HSE run on SnSbSe₂ [P2₁/m, No. 11] finished: calculated energy band gap = 0.00 eV